Computed values

Calculations on a Cl atom (in Cl2Si; bonded to Si; one of 2 alike) of reacted SiCl4 (split into Cl2Si (on N) and 2 × Cl (on Si)) on bare (10$\bar{1}$0)-oriented β-Si$_{3}$N$_{4}$ surface (coverage = 0.76/nm2) with PBEsol ΔSCF on r2SCAN+rVV10 geometries (remark: its lab check passed, but had no case like this; other products may be lower) yield a Cl 2p3/2 core ionization energy (relative to the vacuum level of the surface with no adsorbate, calibrated using one experimental peak) of 205.66 eV.
Calculations on a Cl atom (bonded to Al, and to Ga of the surface) of intact adsorbed AlMe2Cl on pristine GaAs (110) facet (coverage = 0.74/nm2) with r2SCAN ΔSCF on r2SCAN+rVV10 geometries (remark: its lab check passed, but had no case like this) yield a Cl 2p3/2 core ionization energy (relative to the vacuum level of the surface with no adsorbate, calibrated using one experimental peak) of 204.03 eV.
Calculations on a Cl atom (in Cl2H2O2V; bonded to V; accepting an H bond from O) of the adsorbed product of the step O-VOCl2* + H2O → O-VCl2(OH)2* (earlier: VOCl3 binds at O-H and loses Cl as HCl) on SiO$_{2}$(101) (α-cristobalite, single SiOH: 4.9 nm⁻²) (coverage = 0.61/nm2) with r2SCAN ΔSCF on r2SCAN+rVV10 geometries (remark: its lab check passed, but had no case like this; the product may have lower forms) yield a Cl 2p3/2 core ionization energy (relative to the vacuum level of the surface with no adsorbate, calibrated using one experimental peak) of 204.14 eV.
With PBEsol ΔSCF on r2SCAN+rVV10 geometries, we obtain for a Cl atom (in Cl2HSi; bonded to Si, and to Ga of the surface) of reacted SiHCl3 (split into Cl2HSi (on Ga and N) and Cl (on Ga)) on pristine GaN (10$\bar{1}$0) facet (coverage = 1.01/nm2) (remark: its lab check passed, but had no case like this; other products may be lower) a Cl 2p3/2 core ionization energy (relative to the vacuum level of the surface with no adsorbate, calibrated using one experimental peak) of 205.26 eV.
With RPBE ΔSCF on r2SCAN+rVV10 geometries, we obtain for a Cl atom (in Cl3MoO; bonded to Mo, and to Ir of the surface) of reacted MoOCl4 (split into Cl3MoO (on Ir and O) and Cl (on Ir)) on (111) surface of iridium with 25% of its fcc hollows occupied by oxygen in a 2×2 superstructure (coverage = 0.98/nm2) (remark: its lab check passed, but had no case like this; other products may be lower) a binding energy of the Cl 2p3/2 photoemission line (zero at the Fermi level, calibrated using one measured line) of 198.15 eV.
With HSE06 ΔSCF on r2SCAN+rVV10 geometries, we obtain for a Cl atom (bonded to Al, and to 2 Hf of the surface; Cl-Al 2.39 Å, Cl-surface Hf 2.53 to 2.80 Å) of intact adsorbed AlCl3 on pristine (001) facet of m-HfO$_{2}$ (coverage = 0.95/nm2) (remark: its lab check passed, but had no case like this; the surface is metastable, as it has a lower form; at best metastable, as a reacted form is lower) a Cl 2p3/2 core ionization energy (relative to the vacuum level of the surface with no adsorbate, calibrated using one experimental peak) of 204.78 eV.
Calculations on a Cl atom (bonded to Sn of the surface) of reacted SiMe3Cl (split into C3H9Si (on O) and Cl (on Sn)) on clean (110) face of SnO$_{2}$ in the rutile structure (coverage = 0.78/nm2) with r2SCAN ΔSCF on r2SCAN+rVV10 geometries (remark: its lab check passed, but had no case like this; other products may be lower) yield a Cl 2p3/2 core ionization energy (relative to the vacuum level of the surface with no adsorbate, calibrated using one experimental peak) of 204.27 eV.
With HSE06 ΔSCF on r2SCAN+rVV10 geometries, we obtain for a Cl atom (bonded to Cu of the surface) of reacted SiHCl3 (split into Cl2HSi (on Cu and O) and Cl (on Cu)) on pristine Cu$_{2}$O (111) facet (coverage = 0.81/nm2) (remark: its lab check passed, but had no case like this; another termination may be more stable; the surface is metastable, as it has a lower form; includes a rearrangement of the slab; other products may be lower) a Cl 2p3/2 core ionization energy (relative to the vacuum level of the surface with no adsorbate, calibrated using one experimental peak) of 203.10 eV.
Calculations on a Cl atom (bonded to Si) of intact adsorbed SiMeCl3 on uncovered (0001) face of ruthenium (coverage = 0.99/nm2) with RPBE ΔSCF on r2SCAN+rVV10 geometries (remark: its lab check passed, but had no case like this; at best metastable, as a reacted form is lower; the hole is probably overscreened in this small cell; a charge-transfer final state, so the main line may lie higher) yield a binding energy of the Cl 2p3/2 photoemission line (zero at the Fermi level, calibrated using one measured line) of 200.60 eV.
With RPBE ΔSCF on r2SCAN+rVV10 geometries, we obtain for a Cl atom (bonded to W; one of 2 alike) of intact adsorbed WCl6 on bare Rh(111) (coverage 1.01 per nm²) (remark: its lab check passed, but had no case like this; at best metastable, as a reacted form is lower; a charge-transfer final state, so the main line may lie higher) a binding energy of the Cl 2p3/2 photoemission line (zero at the Fermi level, calibrated using one measured line) of 197.56 eV.
Calculations on a Cl atom (bonded to 2 Zn of the surface) of reacted TaCl5 (split into Cl4Ta (on F, O and Zn) and Cl (on Zn)) on fluorinated wurtzite ZnO(10$\bar{1}$0) (F coverage 11.9 nm⁻²) (coverage = 0.75/nm2) with PBEsol ΔSCF on r2SCAN+rVV10 geometries (remark: its lab check passed, but had no case like this; the surface is metastable, as it has a lower form; other products may be lower) yield a Cl 2p3/2 core ionization energy (relative to the vacuum level of the surface with no adsorbate, calibrated using one experimental peak) of 205.38 eV.
Calculations on a Cl atom (bonded to Si of the surface) of reacted ClF3 (split into Cl (on Si) and 3 × F (on Si)) on OH/H-terminated Si$_{0.5}$Ge$_{0.5}$(100) (OH on Si and H on Ge of each dimer, alternating sides along the row) (coverage = 0.82/nm2) with HSE06 ΔSCF on r2SCAN+rVV10 geometries (remark: one random arrangement of the alloy; other products may be lower) yield a Cl 2p3/2 core ionization energy (relative to the vacuum level of the surface with no adsorbate, calibrated using one experimental peak) of 204.39 eV.
Calculations on a Cl atom (in ClMoO2; bonded to Mo) of the adsorbed product of the step MoO2Cl2 → MoO2Cl* + Cl* on uncovered (111) face of nickel (coverage = 1.20/nm2) with r2SCAN ΔSCF on r2SCAN+rVV10 geometries (remark: its lab check passed, but had no case like this; the product may have lower forms) yield a binding energy of the Cl 2p3/2 photoemission line (zero at the Fermi level, calibrated using one measured line) of 198.47 eV.
With PBEsol ΔSCF on r2SCAN+rVV10 geometries, we obtain for a Cl atom (bonded to B, and to 2 Cu of the surface) of intact adsorbed BCl3 on uncovered (100) face of copper (coverage = 0.99/nm2) (remark: its lab check passed, but had no case like this) a binding energy of the Cl 2p3/2 photoemission line (zero at the Fermi level, calibrated using one measured line) of 199.51 eV.
Calculations on a Cl atom (bonded to 3 Pd of the surface) of the adsorbed product of the step TiCl4 → TiCl3* + Cl* on uncovered (111) face of palladium (coverage = 0.95/nm2) with RPBE ΔSCF on r2SCAN+rVV10 geometries (remark: its lab check passed, but had no case like this; the product may have lower forms) yield a binding energy of the Cl 2p3/2 photoemission line (zero at the Fermi level, calibrated using one measured line) of 198.06 eV.
Calculations on a Cl atom (bonded to Zr) of intact adsorbed ZrCl4 on hydroxylated anatase TiO2(001), with 4.7 terminal OH per nm² (coverage 0.78 per nm²) with HSE06 ΔSCF on r2SCAN+rVV10 geometries (remark: its lab check passed, but had no case like this; the real surface's full reconstruction is left out) yield a Cl 2p3/2 core ionization energy (relative to the vacuum level of the surface with no adsorbate, calibrated using one experimental peak) of 203.25 eV.
Calculations on a Cl atom (in Cl2HSi; bonded to Si, and to Al of the surface) of reacted SiHCl3 (split into Cl2HSi (on Al) and Cl (on Al)) on uncovered (111) face of aluminum (coverage = 0.91/nm2) with r2SCAN ΔSCF on r2SCAN+rVV10 geometries (remark: its lab check passed, but had no case like this; other products may be lower) yield a binding energy of the Cl 2p3/2 photoemission line (zero at the Fermi level, calibrated using one measured line) of 199.43 eV.
Calculations on an added Cl atom (bonded to 1 Zr at 2.42 Å and 2 Hf at 2.52 to 2.82 Å; 0.6 Å into the orthorhombic Hf0.5Zr0.5O2 from the interface) at an O vacancy with added Cl (charge 0; spin moment 1 μB; 0.6 Å into the orthorhombic Hf0.5Zr0.5O2 from the interface) in a stack of orthorhombic Hf$_{0.5}$Zr$_{0.5}$O$_{2}$(100) film on an amorphous SiO$_{2}$ substrate with r2SCAN ΔSCF on HSE06 geometries (remark: atoms' shifts narrowly missed their lab check; one small model of the interface; the alloy is an ordered stand-in; the mean of any spin-split line) yield a core-level Cl 2p3/2 binding energy (from the valence band maximum of orthorhombic Hf0.5Zr0.5O2, calibrated to one measured line) of 196.89 eV.
With PBEsol ΔSCF on r2SCAN+rVV10 geometries, we obtain for a Cl atom (in Cl3Hf; bonded to Hf) of the adsorbed product of the step HfCl4 → HfCl3* + Cl* on O(2×1)/W(110) with threefold-hollow adsorption at θ_O = 0.5 (coverage = 0.88/nm2) (remark: its lab check passed, but had no case like this; the product may have lower forms) a binding energy of the Cl 2p3/2 photoemission line (zero at the Fermi level, calibrated using one measured line) of 199.07 eV.
Calculations on a Cl atom (bonded to Si and Co of the surface) of reacted WOCl4 (split into Cl2OW (on Co and Si), Cl (on Si) and Cl (on Co and Si)) on (111)-oriented CoSi$_{2}$ with a bare surface ending in the atomic planes Si, Co, Si (coverage = 0.91/nm2) with r2SCAN ΔSCF on r2SCAN+rVV10 geometries (remark: its lab check passed, but had no case like this; other products may be lower) yield a binding energy of the Cl 2p3/2 photoemission line (zero at the Fermi level, calibrated using one measured line) of 198.69 eV.
Calculations on a Cl atom (in Cl3Ti; bonded to Ti) of the adsorbed product of the step O-H* + TiCl4 → O-TiCl3* + HCl on hydroxylated monoclinic ZrO$_{2}$($\bar{1}$11) surface (4.5 bridging OH/nm²) (coverage = 0.75/nm2) with HSE06 ΔSCF on r2SCAN+rVV10 geometries (remark: its lab check passed, but had no case like this; the product may have lower forms) yield a Cl 2p3/2 core ionization energy (relative to the vacuum level of the surface with no adsorbate, calibrated using one experimental peak) of 202.77 eV.
Calculations on a Cl atom (bonded to 3 Ta of the surface) of reacted MoO2Cl2 (split into ClMo (on Ta), 2 × O (on Ta) and Cl (on Ta)) on bare θ-TaN(0001), ending in Ta (coverage 1.12 per nm²) with RPBE ΔSCF on r2SCAN+rVV10 geometries (remark: its lab check passed, but had no case like this; the surface is metastable, as it has a lower form; other products may be lower) yield a binding energy of the Cl 2p3/2 photoemission line (zero at the Fermi level, calibrated using one measured line) of 200.14 eV.
Calculations on a Cl atom (in Cl3W; bonded to W, and to Si of the surface; one of 2 alike) of reacted WCl5 (split into Cl3W (on Si) and 2 × Cl (on Si)) on clean (100) surface of silicon with p(2×2) ordering of buckled dimers (coverage = 0.85/nm2) with HSE06 ΔSCF on r2SCAN+rVV10 geometries (remark: its lab check passed, but had no case like this; other products may be lower) yield a Cl 2p3/2 core ionization energy (relative to the vacuum level of the surface with no adsorbate, calibrated using one experimental peak) of 204.86 eV.
Calculations on a Cl atom (bonded to W, and to Ti of the surface; Cl-W 2.56 Å, Cl-surface Ti 2.45 Å) of intact adsorbed WOCl4 on pristine TiN (100) facet (coverage = 0.86/nm2) with RPBE ΔSCF on r2SCAN+rVV10 geometries (remark: its lab check passed, but had no case like this) yield a binding energy of the Cl 2p3/2 photoemission line (zero at the Fermi level, calibrated using one measured line) of 198.79 eV.
Calculations on a surface Cl atom (bonded to Hf of the adsorbate; 0.1 Å above the adsorbate-free surface's top heavy atom) beside reacted Hf(NMe2)4 (turned into C8H24ClHfN4 (with Cl from the slab, on Ge)) on Cl/Ge(100)-(2×1) (1 ML, one Cl per dimer atom) (coverage = 0.78/nm2) with HSE06 ΔSCF on r2SCAN+rVV10 geometries (remark: its lab check passed, but had no case like this; other products may be lower) yield a Cl 2p3/2 core ionization energy (relative to the vacuum level of the surface with no adsorbate, calibrated using one experimental peak) of 203.50 eV.
Calculations on a Cl atom (bonded to 3 Co of the surface; one of 3 alike) of the adsorbed product of the step MoCl3* → MoCl2* + Cl* (earlier: MoCl5 dissociates at its bond to Cl, then the fragment gives Cl to the face) on uncovered (0001) face of cobalt (coverage = 1.19/nm2) with PBEsol ΔSCF on r2SCAN+rVV10 geometries (remark: its lab check passed, but had no case like this; the product may have lower forms) yield a binding energy of the Cl 2p3/2 photoemission line (zero at the Fermi level, calibrated using one measured line) of 198.64 eV.
With RPBE ΔSCF on r2SCAN+rVV10 geometries, we obtain for a Cl atom (bonded to Pt of the surface) of reacted SiMe3Cl (split into C3H9Si (on O) and Cl (on Pt)) on (111) surface of platinum with 25% of its fcc hollows occupied by oxygen in a 2×2 superstructure (coverage = 0.94/nm2) (remark: its lab check passed, but had no case like this; other products may be lower) a binding energy of the Cl 2p3/2 photoemission line (zero at the Fermi level, calibrated using one measured line) of 196.90 eV.
Calculations on a Cl atom (bonded to Ga of the surface) of reacted SiH2Cl2 (split into SiH2 (on O) and 2 × Cl (on Ga)) on bare (010)-oriented β-Ga$_{2}$O$_{3}$ surface (coverage = 0.73/nm2) with PBEsol ΔSCF on r2SCAN+rVV10 geometries (remark: its lab check passed, but had no case like this; the surface is metastable, as it has a lower form; other products may be lower) yield a Cl 2p3/2 core ionization energy (relative to the vacuum level of the surface with no adsorbate, calibrated using one experimental peak) of 204.49 eV.
With r2SCAN ΔSCF on r2SCAN+rVV10 geometries, we obtain for a Cl atom (bonded to 3 Au of the surface) of the adsorbed product of the step SiH2Cl2 → SiH2Cl* + Cl* on uncovered (111) face of gold (coverage = 0.86/nm2) (remark: its lab check passed, but had no case like this; the real surface's full reconstruction is left out; the product may have lower forms) a binding energy of the Cl 2p3/2 photoemission line (zero at the Fermi level, calibrated using one measured line) of 197.40 eV.
With r2SCAN ΔSCF, we obtain for an added Cl atom (bonded to 1 Ti at 2.43 Å and 3 Hf at 2.43 to 2.95 Å; 2.2 Å into the monoclinic HfO2(001) from the electrode's outer plane) at Cl on O's site (2.2 Å into the monoclinic HfO2(001) from the electrode's outer plane) in a stack of monoclinic HfO2(001) between Ti3AlC(001) electrodes (remark: atoms' shifts narrowly missed their lab check; one small model of the interface; the stack's own moments are left out; the oxide's binding energies are probably too high) a Cl 2p3/2 CEBE (zero at E$_{F}$, scale calibrated to one measured line) of 200.37 eV.
With r2SCAN ΔSCF on r2SCAN+rVV10 geometries, we obtain for a Cl atom (in Cl3Hf; bonded to Hf) of the adsorbed product of the step HfCl4 → HfCl3* + Cl* on uncovered (110) face of tantalum (coverage = 0.81/nm2) (remark: its lab check passed, but had no case like this; the product may have lower forms; a charge-transfer final state, so the main line may lie higher) a binding energy of the Cl 2p3/2 photoemission line (zero at the Fermi level, calibrated using one measured line) of 198.88 eV.
Calculations on a Cl atom (bonded to Ga, and to Al of the surface; one of 3 alike) of intact adsorbed GaCl3 on clean α-Al$_{2}$O$_{3}$(0001) surface (coverage = 0.73/nm2) with PBEsol ΔSCF on r2SCAN+rVV10 geometries (remark: its lab check passed, but had no case like this) yield a Cl 2p3/2 core ionization energy (relative to the vacuum level of the surface with no adsorbate, calibrated using one experimental peak) of 205.00 eV.